monoclinic HfO₂, complex of nitrogen on the oxygen site and copper at an interstitial site, charge +1, spin 1/2, on the O site with 3 Hf at a mean 2.08 Å, about C1 symmetry, nucleus: Cu with 1 N at 1.90 Å, 3 O at 1.94 to 1.95 Å and 2 Hf at 2.52 to 2.54 Å, part of the defect and with the most spin | hybrid DFT (HSE06) (remark: transition-metal guests' couplings missed their lab check; much of the isotropic part may be the PAW potential's error; the orbital term is left out, and may be large) | principal ⁶³Cu hyperfine value (smallest in size) -6.24 MHz | principal ⁶³Cu hyperfine value (middle in size) -15.4 MHz | principal ⁶³Cu hyperfine value (largest in size) -710 MHz | core-polarization part of the isotropic ⁶³Cu hyperfine coupling -168 MHz
gaseous MgCp(SiMe3), name: (cyclopentadienyl)(trimethylsilyl)magnesium | ωB97M-V without VV10//ωB97X-D3(BJ) | dipole moment 0.76 D
gas-phase dissociative electron attachment e⁻ + NbCl4(NHtBu) → NbCl4 + NHtBu⁻ | ωB97M-V//ωB97X-D3(BJ) (remark: not checked against measurements) | thermochemical threshold energy at 0 K 1.82 eV
CH₃CH(CH₃)OH(ads) → CH₃CH(CH₂)OH(ads) + H(ads) on Rh(111) at a F precoverage of 9.9 nm⁻², 1.01 nm² surface supercell | RPBE//rev-vdW-DF2 | activation barrier from the adsorbed reactant 1.03 eV | energy of the transition state less that on the clean surface, both relative to the gas -0.18 eV
adsorbate-free Co(0001), C atom (bonded to 2 H and 2 C; one of 2 alike) of intact adsorbed (benzene)(1,3-cyclohexadiene)ruthenium, adsorbed at a surface density of 1.19 × 10¹⁴ per cm² | r2SCAN ΔSCF on r2SCAN+rVV10 geometries (remark: its lab check passed, but had no case like this; partly dissociated, with a bond stretched by over 18%; the hole is probably overscreened in this small cell; a charge-transfer final state, so the main line may lie higher) | core-level C 1s binding energy (from the Fermi level, calibrated to one measured line) 284.79 eV
Si₀.₅Ge₀.₅(100) decorated with OH on each dimer's Si atom and H on its Ge atom, zigzag along the row, band of the antisymmetric N-C stretch of CH3 bonded to N (3 modes per cell) at the reacting site after the step O-H* + Hf(NMe2)4 → O-Hf(NMe2)3* + HNMe2, 1.2 nm² supercell | DFT (PBEsol) (remark: one random arrangement of the alloy; the product may have lower forms) | mean length of the stretching bonds 1.444 Å
bare a-Al₂O₃ surface, C atom (bonded to O and 2 C) of intact adsorbed acetylacetone (enol), adsorbed at a surface density of 0.90 × 10¹⁴ per cm² | r2SCAN+rVV10 (remark: one small patch, and a learned potential made the glass; at best metastable, as a reacted form is lower) | bond length C-O 1.32 Å | shortest bond length C-C 1.35 Å | longest bond length C-C 1.49 Å | height above the adsorbate-free surface's top heavy atom 2.5 Å
CO-precovered Ru(0001) (5.9 CO per nm²) with adsorbed Ru(PF₃), 1.02 nm² surface supercell | rev-vdW-DF2 (remark: a bond is so stretched that an adsorbate may be little more than its pieces; a ligand is bound by another atom than usual) | net Bader charge on the adsorbate 0.04 e | work function change on adsorption -0.14 eV
periclase (MgO), gold on the magnesium site, total magnetic moment 1 μB for q = 0 and 0 μB for q = -1 | DD-r2SCAN | transition level above valence band (0/-1) 4.52 eV | transition level below conduction band (0/-1) 4.10 eV
isolated P adatom on Ni(100) | transition-state theory on r2SCAN+rVV10 with RPBE's prefactor (remark: this method missed its lab check on barriers) | rate per path of hopping in the easiest direction (25 °C) 6e-10 s⁻¹ | rate per path of hopping in the easiest direction (100 °C) 1.6e-05 s⁻¹ | rate per path of hopping in the easiest direction (250 °C) 1.8 s⁻¹ | rate per path of hopping in the easiest direction (400 °C) 1100 s⁻¹
HI adsorbed on Si-terminated NiSi2(111) precovered with 6.9 I per nm², 1.15 nm² cell | optB88-vdW//rev-vdW-DF2 (remark: the same calculation in rev-vdW-DF2 missed its lab check on clean surfaces; an adsorbed state may be short-lived) | adsorption energy (negative if bound) -0.39 eV
sinoite (Si₂N₂O), manganese on the silicon site, total magnetic moment 3 μB for q = 0 and 4 μB for q = -1 | DD-r2SCAN | mass-weighted displacement ΔQ between the charge states (0/-1) 1.50 amu^½ Å | largest displacement of an atom between the charge states (0/-1) 0.14 Å
β-Si3N4(0001) with 6.0 NH2 and 6.0 NH per nm², reaction N-SiH3* + N2H4 → N-SiH2(NHNH2)* + H2 (co-reactant's ligand exchange; following N-H* + SiH3(NiPr2) → N-SiH3* + HNiPr2; the grafted Si is bonded to one NH of the surface), 1.50 nm² cell | r2SCAN+rVV10 (remark: the saddle covers only a later part of the step) | change in the cell's outward dipole (at the transition state, from the surface before the step) -0.68 e Å
the gas-phase oxidative addition RuCl4 + CH3CH2I → Ru(C2H5)Cl4I | ωB97X-V (remark: spin-contaminated; a species has a lower, rearranged form; a species is a high-lying triplet, not what would really form) | C-I distance (broken bond, in the product) 5.30 Å | C-I Mayer bond order (broken bond, in the product) 0.04 | Ru-C distance (new bond in the product) 2.11 Å | Ru-C Mayer bond order (new bond in the product) 0.90 | Ru-I distance (new bond in the product) 3.26 Å | Ru-I Mayer bond order (new bond in the product) 0.22
GaAs (F-43m) at a substitutional Tl doping level of 6.9×10²⁰ cm⁻³ (Ga-site dopant fraction x = 3.12%), periodically doped with neutral impurities, r2SCAN cell parameters from before doping, excluding SOC | HSE06 on r2SCAN geometries (remark: not checked against measurements) | band velocity relative to the undoped band's (corrected for the array's band folding, conduction band, at the level that one electron per dopant would reach) 1 | spectral weight kept by the unfolded band (conduction band, at the level that one electron per dopant would reach) 98 % | share of the band on Tl (conduction band, at the level that one electron per dopant would reach) 3.2 % | share of the band on the replaced atom before doping (conduction band, at the level that one electron per dopant would reach) 1.9 %
oxygen adatom on Si-terminated Mo₃Si(110) bearing 11.8 preadsorbed oxygen atoms per square nanometre, 1.35 nm² surface supercell | rev-vdW-DF2 (remark: the surface itself rearranges; the layer has a lower arrangement that the search missed) | net Bader charge on the adsorbate -1.35 e | work function change on adsorption 0.17 eV | highest harmonic wavenumber of the adsorbate 782 cm-1
amorphous phase of In-Ga-Zn-O with 3:2:1 cation stoichiometry, In atom (neighbours O at 2.11, 2.16, 2.17, 2.23, 2.39 and 2.41 Å; nearest metal Ga at 3.06 Å; 3.08 Å from the defect) at interstitial H (charge +1; as a hydroxyl; nearest metals Ga at 2.5 Å, In at 2.6 Å, In at 2.8 Å, In at 3.1 Å and In at 3.3 Å) | LAK on r2SCAN geometries (remark: such values missed their lab check, which had only other elements; a learned potential made the glass) | quadrupole coupling C_Q of ¹¹⁵In 298 MHz | field-gradient asymmetry η 0.54
Si(110) surface with each topmost Si atom bonded to one H atom, etch step (*Si)Si(OH)3 + H2O(g) + NH3(g) → *SiH + NH3(g) + Si(OH)4(g) (H2O breaking the last Si-Si back bond, with NH3 as the proton's relay; once the site has reacted with 2 H2O), 1.25 nm² supercell | RPBE//r2SCAN+rVV10 (remark: not checked against measurements; may include the relief of strain in an etched pit) | reaction energy (from the separated reactants to the separated products) -3.36 eV | reaction energy (from the separated reactants to the adsorbed products, before desorption) -3.35 eV | desorption energy of both gaseous products -0.02 eV
a 6-atom Bi cluster on monolayer WS2, lowest form found, unreacted with the surface | rev-vdW-DF2 (remark: the same calculation in r2SCAN+rVV10 missed its lab check) | binding energy per atom against isolated adatoms (positive if bound) 2.04 eV | energy to detach one atom as an isolated adatom 2.46 eV | binding energy per atom against free atoms (positive if bound) 2.37 eV | energy to split into adsorbed clusters of 4 and 2 atoms 1.23 eV | energy to split into adsorbed clusters of 3 and 3 atoms 2.37 eV
reaction Ti(CH3NCH2)(N(CH3)2)Cl2* → Ti(N(CH3)2)Cl2* + CH3NCH2* on Si/Ti-terminated Ti5Si3(0001) | optB88-vdW//rev-vdW-DF2 (remark: this method puts whole depositions too far uphill; the program warned about an electronic state) | reaction energy (each species adsorbed separately) -0.98 eV
(111)-oriented CuO with a clean surface, reaction CuCl2* + TMEDA(g) → CuCl2(TMEDA)* (TMEDA = tetramethylethylenediamine) at a top Cu atom (originally bonded to 3 O), surface unit cell of 1.39 nm² | rev-vdW-DF2//r2SCAN+rVV10 (remark: not checked against measurements; a state may be metastable; another spin state is close in energy; its electronic state is in doubt; r2SCAN+rVV10 distorts this crystal's cell) | reaction energy of the ligand's uptake -1.21 eV
amorphous Ga-Zn mixed oxide with a molar Ga-to-Zn ratio of 1:2, Ga atom (bonded to 4 O; 3.30 Å from the defect) at interstitial H (charge -1; as a hydroxyl; nearest metals Zn at 2.4 Å, Zn at 2.4 Å, Zn at 2.7 Å, Zn at 2.9 Å and Ga at 3.3 Å) | DFT (r2SCAN) (remark: such values missed their lab check; a learned potential made the glass; metals trap two of the electrons, and in HSE06 such forms are almost never as stable as charge +1; includes a lasting rearrangement of the glass; the sign means little, as η is near 1) | quadrupole coupling C_Q of ⁷¹Ga -6.5 MHz | field-gradient asymmetry η 0.99
amorphous phase of In-Ga-Zn-O with 1:4:1 cation stoichiometry, Ga atom (bonded to 4 O; 3.85 Å from the defect) at interstitial H (charge +1; as a hydroxyl; nearest metals Ga at 2.3 Å, Zn at 2.3 Å, Ga at 2.4 Å, Ga at 2.5 Å and In at 2.8 Å) | LAK on r2SCAN geometries (remark: such values missed their lab check; a learned potential made the glass; the sign means little, as η is near 1) | quadrupole coupling C_Q of ⁷¹Ga 17.5 MHz
amorphous phase of In-Ga-Zn-O with 1:3:2 cation stoichiometry, In atom (bonded to 6 O; 3.78 Å from the defect) at an O vacancy holding one H (charge +1; as H on metal; the missing O was bonded to 2 Ga and 2 Zn; nearest metals Zn at 1.7 Å, Ga at 1.9 Å, Ga at 2.3 Å, Zn at 2.4 Å and Ga at 3.4 Å) | HSE06 on r2SCAN geometries (remark: such values missed their lab check, which had only other elements; a learned potential made the glass) | quadrupole coupling C_Q of ¹¹⁵In -245 MHz
amorphous phase of In-Ga-Zn-O with 2:1:3 cation stoichiometry, O atom (bonded to 1 In and 2 Zn at 1.94 to 2.06 Å), quenched structure 4, no defects | r2SCAN with semicore states (remark: such values missed their lab check; a learned potential made the glass) | quadrupole coupling C_Q of ¹⁷O -3.48 MHz
adsorbate-free Cu(111), band of the rock of CH3 bonded to C (mixed with the C-C stretch of CH3 bonded to C; one mode per cell) at the reacting site after the step EtSH → SEt* + H* (EtSH dissociates at a bond to H), 0.9 nm² supercell | DFT (PBEsol) (remark: not checked against measurements; the product may have lower forms) | infrared intensity (per cell, field normal to the surface) 2.7 km/mol
N at the O site near the SiO₂-on-GaN polar-face interfaces, 2.0 Å into the amorphous SiO2 from interface 2, the N face, (000-1), of GaN against SiO2, at a site bonded to 1 Ga + 1 Si, Fermi level at the VBM of GaN, against N2 molecules and O2 molecules | DFT (r2SCAN) (remark: one site in one model; not checked against measurements) | formation energy (charge +2) 4.07 eV | formation energy (charge +1) 4.23 eV | formation energy (charge 0) 4.96 eV | formation energy (charge -1) 6.47 eV
film of SiO₂ on (001) Si₀.₇₅Ge₀.₂₅ fully strained to Si, O atom (bonded to 2 Si at 1.62 to 1.65 Å with an angle of 135°; 3.3 Å from the defect's centre; 1.1 Å into the amorphous SiO2 from the interface) at a Si vacancy (charge 0; 2.0 Å into the Si0.75Ge0.25 from the interface) in a stack | r2SCAN ΔSCF on HSE06 geometries (remark: atoms' shifts narrowly missed their lab check; one small model of the interface; the alloy is an ordered stand-in; atoms move off their sites) | core-level O 1s binding-energy shift (relative to the mean line inside the amorphous SiO2 without the defect) -0.74 eV
bare wurtzite ZnO(10-10), reaction Si2Cl6 → SiCl3* + SiCl3* (dissociative adsorption; SiCl3 = trichlorosilyl), 1.34 nm² cell | r2SCAN+rVV10 | length of the new Si-O bond in the product 1.59 Å | length of the new Si-Zn bond in the product 2.39 Å
amorphous In-Zn mixed oxide with a molar In-to-Zn ratio of 1:2, Zn atom (bonded to 4 O at 1.94 to 2.04 Å), quenched structure 3, no defects | r2SCAN with semicore states (remark: such values missed their lab check; a learned potential made the glass) | quadrupole coupling C_Q of ⁶⁷Zn 36.4 MHz
oxidation of the Si–H bond in SiH₃-H by ClO⁻ in water, explicit solvation by 3 extra waters, 1 molar etchant, oxidation in more than one elementary step | LC-ωPBE-D3(BJ)/SMD//B3LYP-D4 (remark: this method missed its lab check; only the oxidant's O transfer was searched, and its Cl transfer may be much faster) | Gibbs energy barrier at 25 °C (largest rise from the reactants or any minimum reached first) 119.0 kJ/mol | log10 of the Eyring rate per bond in s⁻¹ (25 °C, 1 mol/L of etchant) -8.1
CuAl (C2/m), N at a vacancy of Cu near Cu on Al's site, substituting one 2d Al atom, β = 125° | RPBE + defect scattering theory (remark: not checked against measurements; probably only metastable against splitting into two defects) | residual resistivity in the dilute limit (averaged over directions) 24.4 μΩ cm per at.%